Relaxed structures from a DFT study of N2 adsorbed on bare GaAs(110)

They can include metastable forms and reference structures, such as a clean host or a free molecule. Learned potentials proposed many of the starting structures, and made any amorphous part.

A slab (As30Ga30N2), relaxed in r2SCAN+rVV10 with the first 24 atoms held:
62
Lattice="11.9803 0 0 0 11.2952 0 0 0 25" pbc="T T F"
As 1.997 1.584 5
As 5.99 1.583 5.001
As 9.984 1.584 5
As 1.997 7.231 5
As 5.99 7.231 5
As 9.984 7.231 5
Ga 0 0.397 5.671
Ga 3.993 0.396 5.671
Ga 7.987 0.396 5.671
Ga 0 6.044 5.671
Ga 3.993 6.044 5.671
Ga 7.987 6.044 5.671
Ga 1.996 2.787 7.159
Ga 5.99 2.787 7.159
Ga 9.984 2.787 7.159
As 0 4.211 7.239
As 3.993 4.21 7.239
As 7.987 4.21 7.239
Ga 1.997 8.434 7.158
Ga 5.99 8.434 7.159
Ga 9.984 8.434 7.158
As 0 9.858 7.238
As 3.994 9.858 7.238
As 7.987 9.858 7.238
As 1.997 1.431 9.231
As 5.991 1.432 9.232
As 9.984 1.431 9.231
Ga 0.001 5.647 9.232
Ga 3.993 5.646 9.232
Ga 7.987 5.643 9.234
As 1.997 7.081 9.231
As 5.991 7.079 9.232
As 9.984 7.079 9.231
Ga -0.001 11.292 9.233
Ga 3.995 11.293 9.232
Ga 7.987 11.291 9.233
As 0 4.21 11.224
As 3.994 4.21 11.224
As 7.987 4.205 11.226
As 0 9.858 11.228
As 3.995 9.859 11.228
As 7.987 9.86 11.222
Ga 1.998 2.789 11.3
Ga 5.988 2.784 11.306
Ga 9.987 2.784 11.305
Ga 1.998 8.437 11.302
Ga 5.993 8.436 11.301
Ga 9.982 8.436 11.301
Ga 0.001 0.4 12.793
Ga 3.994 0.4 12.793
Ga 7.987 0.37 12.826
Ga 0.004 6.045 12.789
Ga 3.991 6.045 12.789
Ga 7.987 6.042 12.789
As 1.998 1.588 13.461
As 5.988 1.588 13.462
As 9.987 1.587 13.461
As 1.998 7.235 13.462
As 5.99 7.229 13.459
As 9.985 7.227 13.458
N 8.002 10.142 15.069
N 8.021 9.806 16.109

A slab (As30Ga30N2), relaxed in r2SCAN+rVV10 with the first 24 atoms held:
62
Lattice="11.9803 0 0 0 11.2952 0 0 0 25" pbc="T T F"
As 1.997 1.584 5
As 5.99 1.583 5.001
As 9.984 1.584 5
As 1.997 7.231 5
As 5.99 7.231 5
As 9.984 7.231 5
Ga 0 0.397 5.671
Ga 3.993 0.396 5.671
Ga 7.987 0.396 5.671
Ga 0 6.044 5.671
Ga 3.993 6.044 5.671
Ga 7.987 6.044 5.671
Ga 1.996 2.787 7.159
Ga 5.99 2.787 7.159
Ga 9.984 2.787 7.159
As 0 4.211 7.239
As 3.993 4.21 7.239
As 7.987 4.21 7.239
Ga 1.997 8.434 7.158
Ga 5.99 8.434 7.159
Ga 9.984 8.434 7.158
As 0 9.858 7.238
As 3.994 9.858 7.238
As 7.987 9.858 7.238
As 1.997 1.431 9.231
As 5.99 1.431 9.231
As 9.984 1.432 9.232
Ga 0 5.644 9.234
Ga 3.994 5.646 9.232
Ga 7.986 5.646 9.232
As 1.997 7.079 9.231
As 5.99 7.08 9.231
As 9.984 7.079 9.231
Ga 0 11.291 9.233
Ga 3.993 11.293 9.232
Ga 7.988 11.293 9.232
As 0 4.205 11.227
As 3.993 4.21 11.224
As 7.987 4.21 11.224
As 0 9.86 11.221
As 3.993 9.858 11.228
As 7.988 9.858 11.228
Ga 1.999 2.784 11.305
Ga 5.99 2.789 11.3
Ga 9.981 2.784 11.306
Ga 1.994 8.436 11.301
Ga 5.99 8.437 11.302
Ga 9.986 8.436 11.301
Ga 0 0.37 12.826
Ga 3.994 0.4 12.793
Ga 7.986 0.4 12.793
Ga 0 6.042 12.789
Ga 3.997 6.045 12.789
Ga 7.984 6.045 12.788
As 1.999 1.588 13.461
As 5.99 1.588 13.461
As 9.981 1.587 13.462
As 1.998 7.229 13.459
As 5.99 7.235 13.462
As 9.983 7.229 13.459
N 0.002 10.144 15.071
N 0 9.807 16.11

A slab (As30Ga30N2), relaxed in r2SCAN+rVV10 with the first 24 atoms held:
62
Lattice="11.9803 0 0 0 11.2952 0 0 0 25" pbc="T T F"
As 1.997 1.584 5
As 5.99 1.583 5.001
As 9.984 1.584 5
As 1.997 7.231 5
As 5.99 7.231 5
As 9.984 7.231 5
Ga 0 0.397 5.671
Ga 3.993 0.396 5.671
Ga 7.987 0.396 5.671
Ga 0 6.044 5.671
Ga 3.993 6.044 5.671
Ga 7.987 6.044 5.671
Ga 1.996 2.787 7.159
Ga 5.99 2.787 7.159
Ga 9.984 2.787 7.159
As 0 4.211 7.239
As 3.993 4.21 7.239
As 7.987 4.21 7.239
Ga 1.997 8.434 7.158
Ga 5.99 8.434 7.159
Ga 9.984 8.434 7.158
As 0 9.858 7.238
As 3.994 9.858 7.238
As 7.987 9.858 7.238
As 1.997 1.431 9.231
As 5.99 1.431 9.231
As 9.984 1.433 9.231
Ga 0.001 5.645 9.233
Ga 3.993 5.644 9.233
Ga 7.986 5.645 9.233
As 1.997 7.08 9.232
As 5.99 7.079 9.232
As 9.984 7.079 9.231
Ga -0.001 11.293 9.231
Ga 3.994 11.291 9.233
Ga 7.988 11.294 9.231
As 0.001 4.211 11.229
As 3.994 4.212 11.222
As 7.986 4.211 11.229
As 0.001 9.858 11.224
As 3.994 9.853 11.226
As 7.987 9.858 11.224
Ga 1.999 2.788 11.301
Ga 5.988 2.788 11.301
Ga 9.984 2.789 11.302
Ga 1.994 8.432 11.306
Ga 5.993 8.432 11.306
Ga 9.984 8.436 11.3
Ga 3.994 0.394 12.789
Ga 7.99 0.397 12.789
Ga 11.977 0.397 12.789
Ga 0 6.048 12.793
Ga 3.994 6.017 12.827
Ga 7.987 6.048 12.793
As 1.996 1.58 13.459
As 5.991 1.58 13.459
As 9.984 1.587 13.462
As 1.994 7.235 13.461
As 5.993 7.235 13.461
As 9.984 7.236 13.461
N 3.993 4.49 15.062
N 3.993 4.146 16.099
